{"formula": "Cs2AuInI6", "sg": "P4/mmm", "xc": "PET-OMat-S (machine-learned potential)", "remark": "without LO-TO splitting", "highest Γ-point phonon frequency [cm^-1]": 133}
{"formula": "Au4GaSn", "sg": "R3", "xc": "r2SCAN", "DOS near EF (about ±0.2 eV) [states/eV per atom]": 0.284}